Computed values

| compound | symmetry | theory | calculated smallest direct band-gap energy E_g,dir [eV] | calculated E_g^SOC [eV] |
|---|---|---|---|---|
| CdBeS2 | I-42d | HSE06 | 3.57 | 3.56 |